Calculated properties

* Ga2SeS, freestanding sheet: PBE+D3(BJ) calculated band gap 2.0 eV
* hexagonal Pt3N [P6_322, hexagonal]: PBEsol elastic constant C33 302.0 GPa, elastic constant C44 39.89 GPa, Poisson's ratio (Hill average) 0.449, longitudinal speed of sound in a polycrystal 4.021 km/s, transverse speed of sound in a polycrystal 1.224 km/s, elastic Debye temperature 174.7 K